InGaZnO₄ in the amorphous state, O atom (bonded to 2 In, 1 Ga and 1 Zn; 2.72 Å from the defect) at an O vacancy holding one H (charge -1; as H on metal; the missing O was bonded to 3 In and 1 Zn; nearest metals In at 1.7 Å, Zn at 1.7 Å, In at 2.1 Å, In at 2.5 Å and Ga at 3.6 Å) | DFT-r2SCAN (remark: not checked against measurements; a learned potential made the glass; it may ionize in a larger cell; metals trap two of the electrons, and in HSE06 such forms are almost never as stable as charge +1; without the cell's charged background, about 0.2 eV higher per unit of positive charge; with the core hole its sign may differ) | initial-state contribution to the O 1s binding energy shift from the average over O atoms in the defect-free film -0.06 eV | initial-state chemical shift of the O 1s XPS binding energy from the same atom's defect-free value 0.26 eV